Calculated properties

| formula | symmetry | functional | ω_max(Γ) without LO-TO splitting [cm^-1] | frequency of the most intense IR-active mode [cm^-1] | IR intensity ratio I_max/ΣI [%] | IR intensity of the strongest mode [km/mol per formula unit] | total IR intensity per unit volume [km/mol per Å³] |
|---|---|---|---|---|---|---|---|
| TbCsO2 | P63/mmc, #194 | r²SCAN+rVV10 | 479 | 227 | 71 | 1988 | 37.81 |